Computed values

Within r2SCAN, orthorhombic PbSnO3 (Imma, no. 74) is found to have an E_f of -1.57 eV per atom.
Within PBE, Gd6NiSb2 (P-62m) is found to have an E_f of -0.67 eV per atom.
Within r2SCAN, tetragonal Na2FeGeS4 (I-4, no. 82) is found to have an E_f of -0.88 eV per atom.
tetragonal Li2NbCoAs2 (P-4m2, no. 115) was studied in r2SCAN, where its E_f equals -0.59 eV per atom.
Within r2SCAN, tetragonal ZrGeSb (P4/nmm, no. 129) is found to have an E_f of -0.65 eV per atom.
Within r2SCAN, Rb4O15 (P1) is found to have an E_f of -0.48 eV per atom.
tetragonal CaPt3Ge (P4mm, no. 99) was studied in r2SCAN, where its E_f equals -0.84 eV per atom.
Within r2SCAN, USi2B2 (I4/mmm) is found to have an E_f of 0.07 eV per atom.
Within r2SCAN, trigonal Ti3CoB2 (P3m1, no. 156) is found to have an E_f of -0.49 eV per atom.
Within r2SCAN+D4, TaAsF8 (P1) is found to have an E_f of -2.98 eV per atom.
Within r2SCAN, hexagonal ThNiSi (P6_3/mmc, no. 194) is found to have an E_f of -0.82 eV per atom.
Within r2SCAN+rVV10, hexagonal CsCdP (P6_3/mmc, no. 194) is found to have an E_f of -0.46 eV per atom.
Within HSE06, ilmenite NaSbO3 (R-3, no. 148) is found to have an E_f of -1.64 eV per atom.
LuOF (P21/c) was studied in r2SCAN+D4, where its E_f equals -4.19 eV per atom.
cubic KAgPtF6 (F-43m, no. 216) was studied in r2SCAN, where its E_f equals -1.88 eV per atom.
rhombohedral Be3Ti7N9 (R3m, no. 160) was studied in PBE, where its E_f equals -1.50 eV per atom.
Within r2SCAN, rhombohedral AgMnO3 (R-3, no. 148) is found to have an E_f of -1.22 eV per atom.
Within r2SCAN, LuRe2 (P63/mmc) is found to have an E_f of -0.34 eV per atom.
β-FeO(OH) (I4/m, no. 87) was studied in r2SCAN+U, where its E_f equals -1.43 eV per atom. Experiment gives FeO(OH) (α, goethite, Pnma) a formation enthalpy of -562.6 kJ/mol (298 K).
Within PBEsol, tetragonal ThNi8BeSi4 (I4/mcm, no. 140) is found to have an E_f of -0.71 eV per atom.
Within r2SCAN, Ca6MgTl2 (Immm) is found to have an E_f of -0.27 eV per atom.
tetragonal K2MnPdF6 (I4/mmm, no. 139) was studied in r2SCAN+U, where its E_f equals -2.59 eV per atom.
Within r2SCAN, LiIr2Sb (Fm-3m) is found to have an E_f of -0.26 eV per atom.
Within PBE, orthorhombic LaEr3CO4 (Cmc2_1, no. 36) is found to have an E_f of -2.70 eV per atom.